First-principles data

Compound & Space group & Functional & Result \\
\hline
Pt6Bi2P & C2/m & r²SCAN & absorption cross section per unit volume of a small sphere in water from 400 to 700 nm 12 μm²/μm³; absorption cross section per unit volume of a small sphere in water from 700 to 1350 nm 4.4 μm²/μm³ \\
Sc3RuZn8 & No. 160 & r²SCAN & number of electrons in occupied 3d states per Sc atom 2.2; band center ε_3d − EF of occupied Sc states -1.60 eV; number of electrons in occupied 4d states per Ru atom 7.8; band center ε_4d − EF of occupied Ru states -1.64 eV; number of electrons in occupied 3d states per Zn atom 9.9; band center ε_3d − EF of occupied Zn states -7.54 eV \\
HfZrMnRh & No. 216 & r²SCAN & L* value 78; a* value 2; CIE 1976 b* coordinate -1; C* (CIELAB color) 2 \\
CsVMo2O8 & No. 164 & r2SCAN+U & electron effective mass 15.00 m_e \\